Calculated properties

## As2Se3 (arsenic triselenide) [C2/m], Rh atom occupying an As lattice site, on the 4i site with 6 Se neighbours at a mean 2.68 Å
r²SCAN+rVV10 with HSE06 band edges results
remark: a further charge may be stable; this method missed its lab check
only stable charge state: 0.00 e

## Ga7AlAs8 [F-43m], La atom occupying an Al lattice site, an ordered alloy
r²SCAN with HSE06 band edges results
only stable charge state: 0.00 e

## InAl3As4 [P-43m], P atom occupying an As lattice site, an ordered alloy
hybrid DFT (HSE06) results
only stable charge state: 0.00 e